zinc-blende GaAs (F-43m), B on Ga's site next to Cu on Ga's site, charge -1, Cs symmetry, local vibrational mode: the 2nd highest of 3; RPBE at r²SCAN's lattice; harmonic frequency calculated in the 64-atom host supercell with one k-point: 507 cm^-1
cubic Rh (Fm-3m), Mo randomly substituted for Rh, c = 12.0/100 per lattice site; r²SCAN on PBEsol geometries; approx. Rh share of PDOS(EF): 91 %; approx. Mo share of PDOS(EF): 9 %
4H-SiC, pair made of Cl substituting for C and Al substituting for Si, 4H phase, q = 0, Si and C lattice sites with 4 Si–C distances of 1.89–1.90 Å and 4 C–Si distances of 1.88–1.90 Å, respectively; DFT (r2SCAN) (remark: such values missed their lab check); initial-state C 1s core-level binding-energy shift relative to the perfect crystal (single atom 2.4 Å from the defect center, lower value of the 2 inequivalent sites at that distance): -0.51 eV; initial-state C 1s core-level binding energy shift relative to the pristine crystal, averaged over 2 atoms at 2.4 Å from the defect center (higher value of 2 inequivalent site types at that distance): -0.40 eV; initial-state C 1s core-level binding-energy shift relative to the perfect crystal, averaged over 3 atoms 3.3 Å from the defect center: 0.44 eV; initial-state shift in C 1s core-electron binding energy (ΔCEBE) from its perfect-crystal value, for a single atom 4.0 Å from the defect center: 0.45 eV; initial-state C 1s core-level binding-energy shift relative to the perfect crystal (single atom 4.1 Å from the defect center, lower value of the 2 inequivalent sites at that distance): 0.01 eV; initial-state C 1s core-level binding energy shift relative to the pristine crystal for an atom 4.1 Å from the defect center (higher value of 2 inequivalent site types at that distance): 0.41 eV
bare TiN film surface, (100) orientation, reaction MgCp2 → Mg(C5H5)* + C5H5* (dissociative adsorption), in-plane supercell area 1.16 nm²; RPBE//r²SCAN+rVV10 (remark: r2SCAN+rVV10 missed its lab check on barriers; a higher saddle may lie on the way; a lower path may exist; a structure isn't fully relaxed; the saddle covers only a later part of the step; the saddle may be that of another motion); activation energy from the start of the reaction path: 0.48 eV; ΔETS with reactants at infinite separation as reference: 1.40 eV; energetic span of the reaction path (largest rise from any state to a later one): 1.40 eV
(001) facet of monoclinic-phase HfO2, fluorinated to 7.6 bridging F per nm², C atom (bonded to 2 O) of intact adsorbed CO2, adsorbed at an areal density of 0.95/nm²; r²SCAN ΔSCF on r²SCAN+rVV10 geometries (remark: its lab check passed, but had no case like this; one of several forms of this termination; the surface is metastable, as it has a lower form; less sure, as electrons probably drifted into a level that the hole pulls down); C 1s binding energy (referenced to the vacuum level of the adsorbate-free surface, calibrated to one measured line): 297.19 eV
gaseous FeCpH(CO), name: carbonyl(cyclopentadienyl)hydridoiron; binary-encounter-Bethe (BEB) theory on Hartree-Fock orbitals with an ωB97M-V threshold (remark: not checked against measurements); total electron-impact ionization cross section at 8 eV: 0.00854 Å²; total electron-impact ionization cross section at 12 eV: 1.32 Å²
indium zinc oxide (amorphous, 1 In per 1 Zn), O atom (bonded to 3 In and 1 Zn; 2.76 Å from the defect) at an O vacancy (charge +2; the missing O was bonded to 2 In and 2 Zn; nearest metals In at 2.2 Å, Zn at 2.3 Å, Zn at 2.5 Å, In at 2.7 Å and Zn at 2.9 Å); DFT (r2SCAN) (remark: such values missed their lab check; a learned potential made the glass; includes a lasting rearrangement of the glass); oxygen-17 quadrupolar coupling C_Q: -4.02 MHz; electric field gradient asymmetry parameter: 0.40
reaction Hf(CpH)(NH2)Cl* → Hf(CpH)Cl* + NH2* on Hf/N-terminated HfN(100); harmonic transition-state theory on RPBE//rev-vdW-DF2; log10 of the forward rate constant in s⁻¹ at 200 °C: 0.8; log10 of the forward rate constant in s⁻¹ at 300 °C: 2.9; log10 of the forward rate constant in s⁻¹ at 400 °C: 4.3; log10(k_rev/s⁻¹) at 300 °C, per site at unit coverages: 9.8
GaSe multilayer of 4 layers with stacking sequence AbbA, CaaC, AbbA, BaaB, stacking written from the bottom layer up, anion sites capitalized; optB86b-vdW (remark: not checked against measurements); VBM relative to the vacuum level above: -5.407 eV; E_CBM − E_vac (top side): -4.289 eV
wurtzite Zn0.67Mg0.33O(0001) film sandwiched between Rh-terminated RhAl(001) electrodes under short-circuit conditions, 8 cation monolayers, ordered supercell with zigzag chains of the less abundant cation, CsCl-type RhAl strained to match the film in-plane, atomically abrupt single-domain model, layers indexed from the P-tail interface; r²SCAN+rVV10 (remark: not checked against measurements; the electrode is strained by up to 5.8%); PDOS of cation plane 7 at the Fermi level: 0.012 per eV per cation; PDOS of cation plane 8 at the Fermi level: 0.056 per eV per cation
first transition structure in the reaction where H3PO4 cleaves the Si–N bond of Si(NH2)2(OH)–NHSiH3 (a molecular model of silicon nitride) in water, no further explicit waters, etchant at 1 mol/L, associative path; at this point: Si-O forms and H transfer; ωB97M-V/SMD//B3LYP-D4; Wiberg bond order (WBO) of the silicon–nitrogen bond to the leaving group: 0.84; intrinsic atomic orbital (IAO) charge on the Si center: 1.83 e; IAO charge on the leaving N: -1.19 e; Wiberg bond index (WBI) for the incipient Si–O bond: 0.10
amorphous In-Ga oxide (In:Ga = 3:1), H atom (neighbours In at 1.97 Å (which has 5 O), In at 2.00 Å (5 O); nearest O at 2.77 and 2.78 Å) at an O vacancy holding one H (charge +1; as H on metal; the missing O was bonded to 3 In; nearest metals In at 2.2 Å, In at 2.5 Å, In at 2.6 Å, In at 2.8 Å and Ga at 3.0 Å); HSE06 on r²SCAN geometries (remark: such values missed their lab check, which had only other elements; a learned potential made the glass); ²H quadrupolar coupling constant (C_Q): 0.038 MHz; electric field gradient asymmetry parameter: 0.39
third transition state in the aqueous oxidation of the Si-Si bond of SiF3-SiF3 (a cluster model of silicon) by H2O2, 3 further explicit waters, etchant at 1 mol/L, multistep oxidation; at this point: H transfer; B3LYP-D4/C-PCM; Si–Si_LG distance (LG: leaving group): 2.338 angstrom; magnitude of the unstable-mode frequency: 402 cm^-1
TiSi2 (Fddd), randomly placed Pt atoms on Ti sites, 11.9 per 100 lattice sites, or 36% of the Ti sites; LDA on PBEsol geometries (remark: many defects may have changed form on relaxing; a cell changed shape, which a film might not allow); density of states at the Fermi level: 0.35 states/(eV atom)
N2⁺ + Ni(CO)2 + 2e⁻ fragmentation channel of gas-phase Ni(CO)2(N2) under electron impact; CCSD(T)//ωB97X-D3(BJ) (remark: not checked against measurements; some of this molecule's thresholds have a large triples correction); 0 K thermochemical threshold energy: 16.23 eV
GaN (P63mc) at a doping level of 1.2×10²¹ cm⁻³ (2.78% substitution of N by Sn), periodic neutral impurities, r2SCAN lattice of the undoped host, spin-orbit coupling neglected; HSE06 on r²SCAN geometries (remark: not checked against measurements); calculated mean energy of the lowest majority-spin Sn p level in the gap (above the valence band edge): 1.09 eV; calculated bottom of the lowest majority-spin Sn p level in the gap (above the valence band edge): 1.09 eV; calculated top of the lowest majority-spin Sn p level in the gap (above the valence band edge): 1.09 eV; filling of the lowest majority-spin Sn p level in the gap: 100 %; share on Sn of the lowest majority-spin Sn p level in the gap: 38 %
rock salt MgO, pair made of H at an interstitial site and N substituting for O, -1 charge state, S = 1/2, symmetry close to Cs; PBEsol on HSE06 geometries (remark: this charge is never the stable one); combined contribution of all hydrogen atoms to the net spin magnetisation: 0.46 electrons; combined contribution of all magnesium atoms to the net spin magnetisation: 0.05 electrons; combined contribution of all nitrogen atoms to the net spin magnetisation: 0.00 electrons; combined contribution of all oxygen atoms to the net spin magnetisation: 0.49 electrons
indium zinc oxide (amorphous, 1 In per 5 Zn), Zn atom (with a share of the trapped electrons; neighbours O at 1.96, 2.02 and 2.04 Å; nearest metal In at 2.55 Å; 2.52 Å from the defect) at an O vacancy holding one H (charge -1; as H on metal; the missing O was bonded to 4 Zn; nearest metals Zn at 1.9 Å, Zn at 1.9 Å, Zn at 2.0 Å, Zn at 2.5 Å and In at 3.0 Å); HSE06 ΔSCF on r²SCAN geometries (remark: not checked against measurements; a learned potential made the glass; it may ionize in a larger cell; metals trap two of the electrons, and in HSE06 such forms are almost never as stable as charge +1; without the cell's charged background, about 0.2 eV higher per unit of positive charge); Zn 2p core-level shift (CLS) from the mean Zn binding energy in the pristine film: 0.14 eV
hexagonal Ta2AlC (P63/mmc), Bi substituting for Al; PBEsol on r²SCAN geometries (remark: not checked against measurements; may not be converged with the cell's size); solution energy of Bi relative to bulk Bi and bulk Al: 1.76 eV
bare Pt(111) facet, reaction W(CO)5* → W(CO)4* + CO* (further dissociation; following W(CO)6 → W(CO)5* + CO*; the grafted W is bonded to four Pt of the surface), in-plane supercell area 1.07 nm²; rev-vdW-DF2//r²SCAN+rVV10 (remark: not checked against measurements; its electronic state is in doubt); reaction energy (negative = exothermic): 0.10 eV; reaction energy for forming the product at the most favourable site found: -0.20 eV
indium zinc oxide (amorphous, 2 In per 1 Zn), O atom (bonded to 4 In; 3.67 Å from the defect) at an O vacancy (charge 0; the missing O was bonded to 1 In and 2 Zn; nearest metals Zn at 1.7 Å, In at 1.8 Å, Zn at 2.4 Å, In at 3.5 Å and In at 3.5 Å); HSE06 on r²SCAN geometries (remark: such values missed their lab check; a learned potential made the glass; includes a lasting rearrangement of the glass); oxygen-17 quadrupolar coupling C_Q: -2.62 MHz
amorphous In-Ga-Zn-O (In:Ga:Zn = 2:1:2), O atom (bonded to 1 In, 1 Ga and 1 Zn; to 1 In, 1 Ga and 2 Zn without the defect; 2.67 Å from the defect) at an O vacancy holding one H (charge +1; as H on metal; the missing O was bonded to 1 In, 1 Ga and 1 Zn; nearest metals Ga at 1.9 Å, Zn at 2.2 Å, Zn at 2.7 Å, In at 3.0 Å and Ga at 3.7 Å); LAK on r²SCAN geometries (remark: such values missed their lab check; a learned potential made the glass; the sign means little, as η is near 1); oxygen-17 quadrupolar coupling C_Q: 4.41 MHz
elementary step *SiCl2I → *SiCl2 + *I on the Ni/Si-terminated (010) facet of NiSi in the cell setting with b < a < c; RPBE//rev-vdW-DF2 (remark: not checked against measurements); reaction energy with each species adsorbed separately: -0.70 eV
Cl-terminated Si0.5Ge0.5(100)-(2×1) (one Cl per dimer atom), one impact of a neutral 15 eV Ar atom, normal incidence, impact parameter 0.53 Å to Cl (2.0 Å above the top) and 1.22 Å to Ge (at the top), slab at 0 K; r²SCAN molecular dynamics (remark: one trajectory, not a mean); E_kin of the remaining atoms at the final time step (336 fs): 3.87 eV; change in potential energy ΔU at the end of the trajectory, t = 336 fs: 6.40 eV; dissipated energy E_diss from damping that mimics the surrounding solid (end of run, 336 fs): 1.41 eV
the gas-phase protolysis SiBr3Cl + HCl → SiBr2Cl2 + HBr; ωB97X-D3(BJ); length of the reacting Si–Br bond in the first reactant: 2.18 angstrom; Mayer bond order (MBO) of the reactive Si–Br bond in the first reactant: 1.25; Hirshfeld stockholder charge of the first reactant's silicon atom: 0.28 e; r(H-Cl) for the reacting bond of reactant 2: 1.28 angstrom; H–Cl Mayer bond order in the second reactant (reacting bond): 0.99
c-Si, pair made of substitutional S and substitutional Pt, charge 0, spin 1, about C3v symmetry, nucleus: Si with 1 Pt at 2.32 Å and 3 Si at 2.34 to 2.36 Å, 2.32 Å from the atom with the most spin, mean of 3 alike; hybrid DFT (HSE06) (remark: the ground state is unsure; sensitive to the k-mesh; rough, as it's sensitive to the k-mesh; the isotropic part lacks core polarization); ²⁹Si HFC Axx (principal value of smallest magnitude): -56.5 MHz; ²⁹Si A-tensor principal component of second-largest magnitude: -57.4 MHz; largest-magnitude principal value of the ²⁹Si hyperfine tensor: -85.6 MHz
the aqueous cleavage of the Mo-O bond of MoO2(OH)-OMoO2OH (a cluster model of MoO3) by H3PO4, 4 further explicit waters, etchant at 1 mol/L, a path on which the metal first binds the new group; ωB97M-V/C-PCM//B3LYP-D4 (remark: this method missed its lab check; includes the metal's uptake of water; the metal may hold too few waters; forms with a further bridge, which can be much lower, were left out); Gibbs free energy of the reactant complex relative to the separated reactants at 25 °C: 0.5 kJ/mol; free energy of the Mo–O bond-forming transition state TS1 relative to the isolated reactants at 25 °C: -0.7 kJ/mol; relative Gibbs energy of intermediate 1 (bond intact, new group other than H2O on the metal center, 25 °C, separated reactants = 0): -39.4 kJ/mol; ΔG of TS2 vs. separated reactants (H transfer, 25 °C): -5.2 kJ/mol; ΔG of the second intermediate vs. separated reactants (bond intact, new ligand other than H2O on the metal, 25 °C): -15.9 kJ/mol; Gibbs free energy of TS3 (Mo-O bond cleavage) relative to the separated reactants at 25 °C: 18.8 kJ/mol
wurtzite AlN (P63mc), C on Al's site, charge 0, Cs symmetry, local vibrational mode: the 2nd highest of 3; RPBE at r²SCAN's lattice; wave number within the harmonic approximation: 973 cm^-1
a free-standing (100) film of 6 cation layers cut from cubic (fluorite, Fm-3m) CeO2, with 1 HF taken up on each face per 29 Å² cell; r²SCAN+rVV10 (remark: not checked against measurements); surface stress f along the 5.43 Å cell axis (f > 0 for tension): -0.11 N/m; surface stress σs perpendicular to the 5.43 Å cell vector (negative if compressive): -0.12 N/m; absolute in-plane shear surface stress parallel to the 5.43 Å cell edge: 0.00 N/m
zinc blende ZnS, Cu substituting for Zn, spin state with total moment 1 μB for defect charge 0 and 0 μB for defect charge -1; hybrid DFT (HSE06) (remark: from an extrapolated curve; such barriers missed their lab check, and real ones can be far lower); classical barrier to hole trapping by the defect in charge state -1, from configuration-coordinate curves: 0.70 eV
Mn at the Σ13 (431)[-111] symmetric tilt grain boundary in bcc Mo, substituting for Mo 2.9 Å from the boundary plane, one solute atom per 1.01 nm²; DFT (r2SCAN) (remark: this method missed its lab check); ΔE_seg (bulk Mo substitutional reference, negative = exothermic segregation): 0.00 eV
amorphous SiO2 with 4.1 OH groups/nm², C atom (in C4H12N2Zr; bonded to 3 H and N; one of 4 alike) of the adsorbed product of the step O-H* + O-Zr(NMe2)3* → (O)2Zr(NMe2)2* + HNMe2 (earlier: Zr(NMe2)4 binds at O-H and loses NMe2 as HNMe2), adsorbed at an areal density of 0.69/nm²; r²SCAN ΔSCF on r²SCAN+rVV10 geometries (remark: not checked against measurements; one small patch, and a learned potential made the glass; the surface is metastable, as it has a lower form; the product may have lower forms); shift in C 1s binding energy from C bonded to 3 H and N in gas-phase Zr(NMe2)4 (mean over 8 atoms): 0.28 eV; initial-state part of the C 1s shift (relative to C bonded to 3 H and N in gaseous Zr(NMe2)4, a mean over 8 such atoms): 0.69 eV; final-state (screening) component of the C 1s core-level shift relative to C bonded to 3 H and one N neighbour in gaseous tetrakis(dimethylamido)zirconium, averaged over 8 such atoms: -0.41 eV